Task: estimate the r²SCAN+rVV10 result for w-Zn$_{0.67}$Mg$_{0.33}$O with 8.33% Se on the anion sublattice (σ = 0, single SQS configuration, Zn$_{32}$Mg$_{16}$O$_{44}$Se$_{4}$) (remark: not checked against measurements).
Answer: piezoelectric coupling coefficient k$_{t}$^2 11.0 %

Task: estimate the DFT (LDA) result for wurtzite GaN co-doped with Be (16.7% of cation sites) and Ti (16.7% of cation sites) (stress-free, one quasi-random Ga32Be8Ti8N48 cell) (remark: not checked against measurements).
Answer: piezoelectric coupling coefficient k$_{t}$^2 4.7 %

Task: estimate the DFT-r2SCAN result for wurtzite GaN co-doped with Mg (8.33% of cation sites) and Si (8.33% of cation sites) ((0001) film at 0% biaxial strain, one quasi-random Ga40Mg4Si4N48 cell) (remark: not checked against measurements).
Answer: piezoelectric coupling coefficient k$_{t}$^2 1.5 %

Task: estimate the DFT-PBEsol result for wurtzite AlN co-doped with Li (4.17% of cation sites) and Ti (8.33% of cation sites) (stress-free, one quasi-random Al42Ti4Li2N48 cell) (remark: the same calculation in r2SCAN+rVV10 missed its lab check).
Answer: piezoelectric coupling coefficient k$_{t}$^2 9.3 %

Task: estimate the r²SCAN+rVV10 result for wurtzite GaN co-doped with Zn (8.33% of cation sites) and Si (8.33% of cation sites) (stress-free, one quasi-random Ga40Zn4Si4N48 cell) (remark: not checked against measurements).
Answer: piezoelectric coupling coefficient k$_{t}$^2 1.4 %

Task: estimate the DFT (LDA) result for wurtzite GaN with Zn on 12.5% of the cation sites and Mo on 4.17% of the cation sites (stress-free, one quasi-random Ga40Zn6Mo2N48 cell) (remark: not checked against measurements; the gap is narrow, which makes responses unsure).
Answer: piezoelectric coupling coefficient k$_{t}$^2 1.8 %

Q: What does DFT-r2SCAN give for wurtzite-structure Al$_{0.75}$Sc$_{0.25}$N with 8.33% of its cation sites occupied by B ((0001) film at -3% biaxial strain, one quasi-random Al32Sc12B4N48 cell) (remark: the same calculation in r2SCAN+rVV10 missed its lab check)?
A: The piezoelectric coupling coefficient k$_{t}$^2 is 5.9 %.

Task: estimate the DFT-PBEsol result for wurtzite GaN co-doped with Mg (4.17% of cation sites) and Hf (4.17% of cation sites) (stress-free, one quasi-random Ga44Mg2Hf2N48 cell) (remark: not checked against measurements).
Answer: piezoelectric coupling coefficient k$_{t}$^2 2.2 %